According to DFT (LDA), Cu2NiGe (Pmmn) has a rigidity modulus of 57 GPa and a tensile modulus of 156 GPa.
At the DFT-r2SCAN level, quaternary Heusler MnCoRhSn shows a rigidity modulus of 76 GPa and a tensile modulus of 197 GPa.
According to DFT-r2SCAN, Hf2Zr2NbC4N (P63/mmc) has a rigidity modulus of 186 GPa and a tensile modulus of 449 GPa.
In the lab, YVO4 (I41/amd) shows a Young's modulus of 133 GPa. According to r2SCAN+U, scheelite-type yttrium orthovanadate has a rigidity modulus of 64 GPa and a tensile modulus of 170 GPa.
According to DFT-r2SCAN, Na2Ag3MgTe4 (P-3m1) has a rigidity modulus of 9 GPa and a tensile modulus of 26 GPa.
At the DFT-r2SCAN level, Ni3IrO6 (R3) shows a rigidity modulus of 86 GPa and a tensile modulus of 225 GPa.
At the DFT-r2SCAN level, Zr4GaSb (P-6m2) shows a rigidity modulus of 60 GPa and a tensile modulus of 153 GPa.
According to DFT-r2SCAN, La8Mg3AgSi8 (P4/m) has a rigidity modulus of 40 GPa and a tensile modulus of 100 GPa.
At the r2SCAN+U level, Ni3V2O8 (Pmna) shows a rigidity modulus of 69 GPa and a tensile modulus of 179 GPa.
At the DFT-PBEsol level, KGe2(AsO4)3 (R-3) shows a rigidity modulus of 49 GPa and a tensile modulus of 118 GPa.
At the r2SCAN+rVV10 level, Cd4ZnBe3S8 (P-4) shows a rigidity modulus of 32 GPa and a tensile modulus of 83 GPa.
At the DFT-r2SCAN level, SrYAgS3 (C2/m) shows a rigidity modulus of 31 GPa and a tensile modulus of 81 GPa.
At the r2SCAN+rVV10 level, ZrVBi (I4/mmm) shows a rigidity modulus of 38 GPa and a tensile modulus of 100 GPa.
At the DFT-r2SCAN level, GdIn31O48 (R-3) shows a rigidity modulus of 63 GPa and a tensile modulus of 169 GPa.
According to DFT-r2SCAN, YHfN2 (P4/mmm) has a rigidity modulus of 163 GPa and a tensile modulus of 392 GPa.
According to r2SCAN+rVV10, Nb3O4(PO4)2F (P21/c) has a rigidity modulus of 58 GPa and a tensile modulus of 135 GPa.
According to DFT-r2SCAN, rock-salt erbium arsenide has a rigidity modulus of 62 GPa and a tensile modulus of 149 GPa.
At the r2SCAN+rVV10 level, YSc3Pt4Sb4 (P-43m) shows a rigidity modulus of 60 GPa and a tensile modulus of 155 GPa.
At the DFT-r2SCAN level, KTa2Mo2Si8N16 (Cmcm) shows a rigidity modulus of 55 GPa and a tensile modulus of 140 GPa.
According to DFT-r2SCAN, RbKHfO2(O2) (Pca21) has a rigidity modulus of 17 GPa and a tensile modulus of 44 GPa.
At the DFT-r2SCAN level, Sc3Cu2ZnN (Fd-3m) shows a rigidity modulus of 64 GPa and a tensile modulus of 162 GPa.
At the DFT-r2SCAN level, KBa3CdAsS3 (R3m) shows a rigidity modulus of 15 GPa and a tensile modulus of 39 GPa.
According to DFT-r2SCAN, LiY8Cu3P4O8 (Aem2) has a rigidity modulus of 67 GPa and a tensile modulus of 171 GPa.
According to DFT-PBEsol, D019 lanthanum trialuminide has a rigidity modulus of 41 GPa and a tensile modulus of 102 GPa.
At the r2SCAN+rVV10 level, Cs6TlPb5Br18 (P-1) shows a rigidity modulus of 7 GPa and a tensile modulus of 18 GPa.
According to DFT-r2SCAN, HfZr3Mn4Si4 (Pm) has a rigidity modulus of 101 GPa and a tensile modulus of 240 GPa.
At the r2SCAN+rVV10 level, gallium(III) telluride (Fd-3) shows a rigidity modulus of 17 GPa and a tensile modulus of 41 GPa.
According to r2SCAN+rVV10, ThNi3 (R-3m) has a rigidity modulus of 56 GPa and a tensile modulus of 151 GPa.
At the DFT-r2SCAN level, Hf4PdGe4 (Pnma) shows a rigidity modulus of 61 GPa and a tensile modulus of 160 GPa.
According to DFT-PBEsol, TiInB (P-6m2) has a rigidity modulus of 63 GPa and a tensile modulus of 163 GPa.
According to DFT (LDA), AcSnGe (Cmcm) has a rigidity modulus of 31 GPa and a tensile modulus of 79 GPa.
At the DFT-r2SCAN level, Ta4PtZn2 (P6222) shows a rigidity modulus of 103 GPa and a tensile modulus of 266 GPa.